DFT results

O6PbSrV2 (I4mm, #107)
functional: r2SCAN+U
largest site-resolved magnetic moment: 0.71 Bohr magnetons
magnetisation μ_0M: 0.00 T
E(lowest non-FM order) − E(FM): -28 meV per magnetic atom

Cl3CrRb (Imma, #74)
functional: r2SCAN+U+rVV10
largest site-resolved magnetic moment: 3.44 Bohr magnetons
magnetisation μ_0M: 0.00 T
E(lowest non-FM order) − E(FM): -55 meV per magnetic atom

Mn7Sb8 (P-3m1, #164)
functional: r2SCAN+rVV10
largest site-resolved magnetic moment: 3.76 Bohr magnetons
magnetisation μ_0M: 0.86 T
magnitude of the spin polarisation of the Fermi-level density of states: 21 %
E(lowest non-FM order) − E(FM): 49 meV per magnetic atom

vanadium phosphorus trisulfide (VPS3) (C2/m, #12)
functional: r²SCAN
largest site-resolved magnetic moment: 2.25 Bohr magnetons
magnetisation μ_0M: 0.00 T
E(lowest non-FM order) − E(FM): -264 meV per magnetic atom